DFT results

According to rev-vdW-DF2, a two-layer SnSSe on ZrSe2 heterostructure in the AbC BaC stacking, with Se-Sn-S sequence from the bottom in the top layer (sites lettered from the bottom, anions in capitals, strained to a common lattice) (remark: not checked against measurements) has a vacuum-aligned VBM (upper-side vacuum) of -6.118 eV and a CBM vs. vacuum (top surface) of -5.815 eV.